{"compound": "B1 zirconium mononitride", "method": "the RPA on formation and cohesion (on r2SCAN's orbitals)", "remark": "from hcp Zr", "formation energy by the RPA [eV per atom]": -1.85, "lab value": "formation enthalpy -87 kcal/mol (298 K)"}
{"compound": "IrNi3Ge2", "space_group": "Pmc2_1, No. 26", "method": "the RPA on formation and cohesion (on r2SCAN's orbitals)", "formation energy by the RPA [eV per atom]": -0.25, "cohesive energy by the RPA [eV per atom]": 4.87}
{"compound": "Co2FeB", "space_group": "Pnma, No. 62", "method": "the RPA on formation and cohesion (on r2SCAN's orbitals)", "remark": "from ferromagnetic hcp Co", "formation energy by the RPA [eV per atom]": -0.18}
{"compound": "YNiGa", "space_group": "Pnma", "method": "the RPA on formation and cohesion (on r2SCAN's orbitals)", "formation energy by the RPA [eV per atom]": -0.66, "cohesive energy by the RPA [eV per atom]": 4.41}
{"compound": "Zr4N3", "space_group": "C2/m, No. 12", "method": "the RPA on formation and cohesion (on r2SCAN's orbitals)", "remark": "from hcp Zr", "formation energy by the RPA [eV per atom]": -1.63}